Formula  Space group  System  Functional  Volume [Å³ per atom]
Y2La4O9  R3  under biaxial strain of -0.5% in the (0001) plane  PBEsol  15